Q: What does r2SCAN give for AgGeAs (P4₂/mmc, #131) (remark: doubtful)?
A: The density of states within about 0.2 eV of the Fermi level is 0.243 states/eV per atom.

Task: estimate the PBE result for VN (F-43m).
Answer: density of states within about 0.2 eV of the Fermi level 1.067 states/eV per atom, mean Fermi velocity 2.292 10⁵ m/s and energy relative to the rocksalt structure 144.2 meV/atom

Q: What does revPBE+D3(BJ) give for fcc aluminium (initial structure: I4/mmm)?
A: The density of states within about 0.2 eV of the Fermi level is 0.366 states/eV per atom, the mean Fermi velocity is 14.64 10⁵ m/s, the shear modulus (Hill average) is 46.28 GPa, the Young's modulus (Hill average) is 119.2 GPa, the elastic constant C11 is 145.5 GPa and the elastic constant C12 is 67.74 GPa.
In the lab, it shows a shear modulus of 25 GPa (fcc, 298 K), a Young's modulus of 70 GPa (bulk), a C11 of 107 GPa (single crystal, 300 K) and a C12 of 61.3 GPa (cubic, single crystal, 298 K).

Q: What does PBE+D3(BJ) give for ZrSSe (P6₃mc, #186) (fixed MoSSe cell)?
A: The density of states within about 0.2 eV of the Fermi level is 0.740 states/eV per atom.

Q: What does r2SCAN give for C15 ZrZn₂?
A: The density of states within about 0.2 eV of the Fermi level is 1.180 states/eV per atom.

Q: What does r2SCAN give for TiW (Cmmm) (+1.2% shear strain between [010] and [100])?
A: The density of states within about 0.2 eV of the Fermi level is 1.279 states/eV per atom and the mean Fermi velocity is 4.248 10⁵ m/s.

Q: What does rev-vdW-DF2 give for VSnS2Se2 (P3m1) (-0.8% biaxial strain in the (0001) plane)?
A: The density of states within about 0.2 eV of the Fermi level is 0.371 states/eV per atom, the spin polarisation near the Fermi level is 75.71 %, the largest spin moment on one atom is 1.162 μB, the energy relative to the unstrained cell is 1.191 meV/atom and the mean in-plane stress, positive in tension is -1.116 GPa.

Task: estimate the PBEsol result for Co₂PtSi₆ (Immm, #71) (fixed Co₂NiSi₆ cell).
Answer: density of states within about 0.2 eV of the Fermi level 0.239 states/eV per atom

Task: estimate the RPBE result for BiSb (bismuth antimonide) (P6₃/mmc, #194).
Answer: density of states within about 0.2 eV of the Fermi level 0.412 states/eV per atom and mean Fermi velocity 7.593 10⁵ m/s

Q: What does LAK give for AuInSTe (R3m, #160)?
A: The density of states within about 0.2 eV of the Fermi level is 0.033 states/eV per atom.

Q: What does r2SCAN give for TaZr2N3 (I4/mmm) (+1.5% uniaxial strain along [100])?
A: The density of states within about 0.2 eV of the Fermi level is 0.355 states/eV per atom and the uniaxial stress, positive in tension is 4.077 GPa.

Q: What does PBEsol give for Mn2IrCo (C2/m) (at 5 GPa) (remark: not the ground state)?
A: The density of states within about 0.2 eV of the Fermi level is 1.446 states/eV per atom, the mean Fermi velocity is 2.870 10⁵ m/s, the spin polarisation near the Fermi level is -9.49 % and the largest spin moment on one atom is 0.370 μB.

Task: estimate the PBE result for VPt3 (Pm-3m).
Answer: density of states within about 0.2 eV of the Fermi level 1.133 states/eV per atom, mean Fermi velocity 2.528 10⁵ m/s, spin polarisation near the Fermi level 72.49 %, largest spin moment on one atom 1.442 μB, Drude plasma energy (mean over directions) 4.451 eV and resistivity times mean free path, ρλ (mean over directions) 8.604 10⁻¹⁶ Ω m²
As measured, VPt3 (phase not stated) has an ordered moment of 1 μB (for V, 1.7 K, atomically ordered).

Q: What does LDA give for CoSnH₃ (Cmcm, #63) (+1.5% strain applied along the [001] axis)?
A: The density of states within about 0.2 eV of the Fermi level is 0.334 states/eV per atom, the energy relative to the unstrained cell is 0.638 meV/atom and the uniaxial stress, positive in tension is 1.443 GPa.

Task: estimate the PBE result for Si₂CGe (R3m, #160) (-0.5% strain applied along the [0001] axis).
Answer: density of states within about 0.2 eV of the Fermi level 0.212 states/eV per atom

Q: What does PBE give for elemental silicon-II?
A: The density of states within about 0.2 eV of the Fermi level is 0.353 states/eV per atom and the mean Fermi velocity is 12.78 10⁵ m/s.